transition-state theory on HSE06//r2SCAN+rVV10 with r2SCAN+rVV10's prefactor gives a single Nb adatom on monolayer WS$_{2}$ (remark: the same calculation in r2SCAN+rVV10 missed its lab check on barriers; the adatom is metastable, as it's lower once it enters or rearranges the surface) a rate constant k$_{hop}$(25 °C) per path, easiest direction of 860 s⁻¹, a rate constant k$_{hop}$(100 °C) per path, easiest direction of 93000 s⁻¹, a rate constant k$_{hop}$(250 °C) per path, easiest direction of 2e+07 s⁻¹ and a rate constant k$_{hop}$(400 °C) per path, easiest direction of 3.8e+08 s⁻¹.